Calculated properties

r2SCAN with spin–orbit coupling predicts that orthorhombic FeGaGe (No. 70) has a magnetocrystalline anisotropy constant of 0.21 MJ/m³ and a MAE of 0.057 meV per magnetic atom.